The complex formed by an aluminum substitutional on silicon and an oxygen substitutional on carbon in 4H-carborundum (4H polytype, charge 0, spin 1/2, on the hexagonal site of C and the quasi-cubic site of Si, about C1 symmetry, nucleus: O with 2 Si at 1.77 to 1.78 Å and 1 Al at 1.94 Å, part of the defect, 2.58 Å from the atom with the most spin) was studied in PBEsol on HSE06 geometries, where its isotropic ¹⁷O hyperfine coupling a equals -162 MHz, its axial ¹⁷O hyperfine coupling b (A∥ = a + 2b) equals -7.58 MHz, its quadrupole coupling eQVzz/h of ¹⁷O equals 4.23 MHz and its net spin on the atom (in its Voronoi cell) equals 0.095 electrons.
Within HSE06, a beryllium substitutional on zirconium in m-zirconium(IV) oxide (net spin 0 μB at charge 0 and 1 μB at charge -1, in a metastable form at charge 0) (remark: it has rearranged away from the named sites; the same atoms are lower as another defect; one charge is never the lowest (negative U); the host also self-traps holes; from an extrapolated curve; such barriers missed their lab check, and real ones can be far lower) is found to have a Marcus capture barrier (hole capture at charge -1) of 0.32 eV.
Within r²SCAN+rVV10, a short-circuited WN(0001)/Al0.86Sc0.14N(0001)/WN(0001) capacitor with a wurtzite film and W-terminated electrodes (8 cation planes thick, ordered alloy with zigzag chains of the rarer cation, NiAs-type WN strained to fit the film, abrupt single-domain model, at the interface that the polarization points away from) (remark: not checked against measurements) is found to have a distance from the film's outermost cations to the electrode's first plane of 2.58 Å, a buckling of the electrode's first plane of 0.18 Å, a Bader charge of the nearer half of the electrode of 3.62 e/nm², a mean Bader charge of the film's outermost N of -2.08 e and a greatest height of the film's N beyond its outermost cations of 0.86 Å.
Within HISS, interstitial hydrogen close to the interface between HfO2 and GaN(0001) (1.3 Å into the amorphous HfO2 from interface 1, the Ga face, (0001), of GaN against HfO2, bonded to 1 O at charge +1, bonded to 2 Hf at charge -1) (remark: one site in one model; includes a wider rearrangement of the stack; the H stays a proton, with its electrons on the stack's own atoms; not converged with the cell's size; the same calculation in HSE06 missed its lab check) is found to have an effective correlation energy U (charge 0) of -2.38 eV.
An O atom (bonded to 2 In and 1 Zn; 3.58 Å from the defect) at an O vacancy (charge 0; the missing O was bonded to 2 In and 1 Zn; nearest metals In at 1.7 Å, In at 2.2 Å, Zn at 2.4 Å, In at 3.0 Å and In at 3.1 Å) in amorphous 2:1:3 indium-gallium-zinc oxide was studied in r²SCAN (remark: not checked against measurements; a learned potential made the glass; with the core hole its sign may differ), where its initial-state O 1s binding-energy shift (relative to its element's mean in the defect-free film) equals -0.50 eV and its initial-state O 1s binding-energy shift (relative to the same atom without the defect) equals 0.01 eV.
An O atom (neighbours Ga at 1.86 Å (which has 5 O), Zn at 2.01 Å (4 O), In at 2.08 Å (5 O)) in amorphous 2:1:2 indium-gallium-zinc oxide (defect-free, quenched sample 5) was studied in LAK ΔSCF on r²SCAN geometries (remark: not checked against measurements; a learned potential made the glass), where its core-level O 1s binding-energy shift (relative to its element's mean in the defect-free film) equals -0.15 eV.
AlSb (F-43m) at a substitutional Be doping level of 2.7×10²⁰ cm⁻³ (Al-site dopant fraction x = 1.56%) (periodic array of neutral dopants, at the undoped r2SCAN+rVV10 lattice, no spin-orbit coupling) was studied in r²SCAN (remark: not checked against measurements), where its band velocity relative to the undoped band's (corrected for the array's band folding, at the Fermi surface) equals 0.99, its spectral weight kept by the unfolded band (at the Fermi surface) equals 98 %, its share of the band on Be (at the Fermi surface) equals 0.5 % and its share of the band on the replaced atom before doping (at the Fermi surface) equals 0.2 %.
the polar Pca2₁ phase of Hf0.5Zr0.5O2 with 6.25 cat.% Sr and 6.25 cat.% W (stress-free, one quasi-random Hf14Zr14Sr2W2O64 cell) was studied in PBEsol (remark: not checked against measurements), where its Hill bulk modulus equals 191 GPa and its Hill shear modulus equals 95 GPa.
Ba on Hf's site next to N on O's site in monoclinic HfO2 in P21/c (in its lowest form at each charge) was studied in r²SCAN (remark: not checked against measurements), where its lowest principal value of the elastic dipole (positive if it expands the crystal) (charge +3, Fermi level at the valence band top) equals 12.7 eV, its middle principal value of the elastic dipole (positive if it expands the crystal) (charge +3, Fermi level at the valence band top) equals 24.3 eV and its highest principal value of the elastic dipole (positive if it expands the crystal) (charge +3, Fermi level at the valence band top) equals 37.2 eV.
Within r²SCAN, an O atom (bonded to 2 In and 2 Zn; 3.35 Å from the defect) at an O vacancy holding one H (charge -1; as H on metal; the missing O was bonded to 2 In and 2 Zn; nearest metals In at 1.7 Å, In at 2.0 Å, Zn at 2.3 Å, Zn at 2.9 Å and Ga at 3.6 Å) in amorphous 5:1:3 indium-gallium-zinc oxide (remark: not checked against measurements; a learned potential made the glass; it may ionize in a larger cell; metals trap two of the electrons, and in HSE06 such forms are almost never as stable as charge +1; without the cell's charged background, about 0.2 eV higher per unit of positive charge; with the core hole its sign may differ) is found to have an initial-state O 1s binding-energy shift (relative to its element's mean in the defect-free film) of 0.14 eV and an initial-state O 1s binding-energy shift (relative to the same atom without the defect) of -0.06 eV.
Within r²SCAN, a Ga atom (bonded to 4 O; 3.36 Å from the defect) at an O vacancy holding one H (charge +1; as H on metal; the missing O was bonded to 2 Ga and 1 Zn; nearest metals Ga at 1.8 Å, Ga at 1.8 Å, Zn at 2.6 Å, Zn at 3.2 Å and Ga at 3.4 Å) in amorphous 1:3:6 indium-gallium-zinc oxide (remark: such values missed their lab check; a learned potential made the glass) is found to have a quadrupole coupling C_Q of ⁷¹Ga of 10.0 MHz and a field-gradient asymmetry η of 0.19.
Within r²SCAN+rVV10, β-phase Si3N4(10-10) with 4.5 NH2 and 4.5 NH per nm² and 1.5 HCl per nm² adsorbed on it (1.32 nm² cell) is found to have a mean Bader charge (added Cl held by hydrogen bonds alone) of -0.81 e.